At the HISS level, O vacancy with added N near the amorphous Al2O3/amorphous InGaZnO4 interface (0.4 Å into the amorphous Al2O3 from interface 2) (remark: one site in one model; a metastable level in HSE06; includes a wider rearrangement of the stack; the same calculation in HSE06 missed its lab check) shows a (+3/+2) charge transition level above the VBM of amorphous InGaZnO4 of 1.94 eV, a (+2/+1) charge transition level above the VBM of amorphous InGaZnO4 of 2.91 eV and a (+1/0) charge transition level above the VBM of amorphous InGaZnO4 of 2.54 eV. According to HSE06, near-interface oxygen vacancy in a-SiO2/a-InGaZnO4, structural model 2 (3.2 Å into the amorphous InGaZnO4 from interface 1, at a site bonded to 2 Ga + 1 Zn) (remark: one site in one model; a metastable level; the glass itself may hold the carrier; not converged with the cell's size; this method missed its lab check) has a (+1/0) charge transition level above the VBM of amorphous InGaZnO4 of 1.99 eV, a trap depth below the conduction band of amorphous InGaZnO4, +1/0 transition of 0.63 eV, a (+1/0) charge transition level above the VBM of amorphous SiO2 of 3.45 eV and a trap depth below the conduction band of amorphous SiO2, +1/0 transition of 4.02 eV.